DFT results

formula & system & theory & remark & QCC C_Q for Zn-67 [MHz] \\
\hline
a-InGaZnO (In:Ga:Zn = 2:1:3) & Zn atom (bonded to 4 O; 2.22 Å from the defect) at interstitial H (charge +1; as a hydroxyl; nearest metals Zn at 2.2 Å, Zn at 2.4 Å, Zn at 2.4 Å, Zn at 2.5 Å and Zn at 3.2 Å) & LAK on r2SCAN geometries & such values missed their lab check; a learned potential made the glass; includes a lasting rearrangement of the glass & 33.3 \\